First-principles data

* Mg3Cd in P63/mmc: r²SCAN phonon-limited resistivity at 300 K along the best direction 6.29 μΩ cm